Calculated properties

Crystal  Space group  Method  K_0 [GPa]
Ru3AuAl4  Pmmm, No. 47  PET-MAD-S 1.6 (machine-learned potential)  190
CaZn4O5  C2/m, No. 12  MACE-MPA-0 (machine-learned potential)  143
ordered In0.5Al0.5P0.5As0.5  P-4m2, No. 115  PET-OMAD-S (machine-learned potential)  67
Na3LuBr6  R3, No. 146  PET-MAD-S 1.6+D3(BJ) (machine-learned potential)  21